DFT results

According to r2SCAN+rVV10, an In monomer at a close-packed step on Cu(100) has a d(Cu)_min at the bottom of the step of 2.66 Å, a q_Bader at the step foot of 0.32 e and an unsigned Hirshfeld atomic spin moment at the foot of the step of 0.00 μ_B.